Simulation summary

amorphous In-Ga-Zn oxide (In:Ga:Zn = 3:2:1), O atom (bonded to 1 In, 1 Ga and 1 Zn; 2.73 Å from the defect) at an O vacancy (charge +2; the missing O was bonded to 1 In, 2 Ga and 1 Zn; nearest metals In at 2.3 Å, Ga at 2.3 Å, Ga at 2.4 Å, Zn at 2.9 Å and Ga at 3.0 Å); DFT (r2SCAN) (remark: such values missed their lab check; a learned potential made the glass); quadrupole coupling C_Q of ¹⁷O: 5.70 MHz; field-gradient asymmetry η: 0.80
gas-phase dissociation CoCl2(SMe2) → CoCl2 + Me2S; CCSD(T)//ωB97X-D3(BJ) (remark: not checked against measurements); bond dissociation energy at 0 K: 1.00 eV
Ir (Fm$\bar{3}$m, #225), (111) cleavage with Mo replacing Ir atoms at the fracture plane, molybdenum sheet concentration 3.91/nm², equivalent to 1 in every 4 primitive planar cells, neutral supercell, split at an interlayer distance of 2.22 Å; PBEsol on rescaled r2SCAN geometries (remark: not checked against measurements); change in the rigid work of separation per Mo atom (from the pure crystal's): 0.50 eV; peak traction (in rigid separation, estimated at r2SCAN's peak opening): 45.9 GPa; relative change in the peak traction (from the pure crystal's, estimated at r2SCAN's peak opening): 2.5 %
otherwise clean InAs(110) surface, reaction AsH2* + H* → AsH* + H2(g) (elimination from an adsorbed fragment; the group's H leaves with the other site's H, and its As atom bonds to that site) at two bonded surface atoms (In-AsH2 and As-H), 1.57 nm² supercell; RPBE//r2SCAN+rVV10 (remark: not checked against measurements; the surface rearranged as it relaxed); reaction energy (to the separated products): 0.40 eV; reaction energy (to the adsorbed products, before desorption): 0.45 eV; desorption energy of the gaseous product: -0.05 eV
A-type La$_{2}$O$_{3}$, Ge$_{La}$-Va$_{O}$ pair, charge +1, on the O site with 4 La at 2.37 to 2.45 Å, atom: O with 1 Ge at 1.92 Å and 3 La at 2.37 to 2.41 Å, 1.9 Å from the defect; HSE06 ΔSCF on r2SCAN geometries (remark: such values missed their lab check); core-level O 1s binding-energy shift (relative to the same site in the perfect crystal): 0.72 eV; core-level O 1s binding-energy shift (relative to the mean over O's sites in the perfect crystal): 0.85 eV
Ta$_{2}$AlC (P6$_{3}$/mmc, #194), B interstitial migration, B on the C site with that atom kicked out in the ground state, along the fastest diffusion direction, in the (001) plane; PBEsol + harmonic transition-state theory on rescaled r2SCAN geometries and vibrations (remark: not checked against measurements; the lowest interstitial has a host atom off its site, which may take a high barrier to reach; in the undisturbed crystal it would dissolve less, bind to vacancies more strongly and perhaps move faster; most of the impurity would be trapped at vacancies, so a measured diffusivity would be lower; reaching this path from the most stable site may cost more); log10 of the diffusivity in m²/s (100 °C): -21.2; log10 of the diffusivity in m²/s (400 °C): -14.7; log10 of the diffusivity in m²/s (800 °C): -11.7; activation energy of diffusion (Arrhenius slope at 400 °C): 1.08 eV; log10 of the diffusion prefactor D0 in m²/s (400 °C): -6.7
unsupported (010) thin film of β-phase (C2/m) Ga$_{2}$O$_{3}$ with a thickness of 10 cation layers, orientation given for a 12.2 × 3.0 × 5.8 Å bulk cell, each surface carrying 3 adsorbed NH$_{3}$ per 69 Å²; r2SCAN+rVV10 (remark: not checked against measurements); surface stress along the cell's 5.81 Å edge (positive if tensile): 0.21 N/m; surface stress perpendicular to the cell's 5.81 Å edge (positive if tensile): -1.14 N/m; magnitude of the shear surface stress along the cell's 5.81 Å edge: 0.49 N/m
SiO$_{2}$ (P4$_{2}$/mnm, #136), rutile structure, uniaxial tensile stress along [001]; DFT (r2SCAN) (remark: past the first instability in r2SCAN); volume change (at 17.5% tensile strain): 8.2 %; volume change (at 20% tensile strain): 9.6 %; volume change (at 22.5% tensile strain): 11.1 %; volume change (at 25% tensile strain): 12.7 %; volume change (at 27.5% tensile strain): 14.3 %; volume change (at 30% tensile strain): 16.1 %
Sc-substituted polar orthorhombic HfO$_{2}$ with Sc on 6.25% of cation sites and 1.56% of the O sites vacant to compensate it, epitaxially strained to the (001) plane of the polar phase at +3% biaxial strain, in its own lowest-energy orientation, single Hf$_{30}$Sc$_{2}$O$_{63}$ SQS; HSE06 on r2SCAN+rVV10 geometries (remark: not checked against measurements); calculated band gap (counting any defect levels): 5.16 eV
isolated slab with 8 metal-atom layers built from bulk ferroelectric Pca21 ZrO$_{2}$ in the (101) orientation, polar axis along c, N substituted for O on the positive face and F for O on the negative face, 1 of each per 37 Å² cell; r2SCAN+rVV10 (remark: not checked against measurements; the bare film is only metastable); energy change from the bare film (per pair of charges put on the faces, taking up HF and NH3 and giving off H2O, negative if favorable): -0.338 eV; change in ionisation energy from the bare film (from the bulk band edge, mean of both faces): 0.16 eV
an O vacancy near the interface of Hf0.5Zr0.5O2/SiO2 on Si(001), 4.6 Å into the amorphous Hf0.5Zr0.5O2 from interface 2, the first interface of SiO2 with Hf0.5Zr0.5O2, at a site bonded to 2 Hf + 1 Zr; hybrid DFT (HSE06) (remark: one site in one model; one charge is only metastable; the glass itself may hold the carrier; not converged with the cell's size; a lower structure may be missing; this method missed its lab check); transition level above valence band of Si (+2/+1): 1.32 eV; transition level below conduction band of Si (+2/+1): -0.19 eV; transition level above valence band of amorphous SiO2 (+2/+1): 4.79 eV; transition level below conduction band of amorphous SiO2 (+2/+1): 2.68 eV; transition level above valence band of amorphous Hf0.5Zr0.5O2 (+2/+1): 4.49 eV; transition level below conduction band of amorphous Hf0.5Zr0.5O2 (+2/+1): 0.82 eV
reaction Ti(N(CH3)2)3(Cp)* → Ti(cyclo[CCHCHCHCH])(N(CH3)2)3* + H* on Si-terminated C54-TiSi2(111) precovered with 2.8 (Cp) per nm², supercell area of 1.82 nm²; optB88-vdW//rev-vdW-DF2 (remark: the same calculation in rev-vdW-DF2 missed its lab check on clean surfaces' barriers); activation barrier from the adsorbed reactant: 1.61 eV; energy of the transition state relative to the gas-phase reactant: 0.66 eV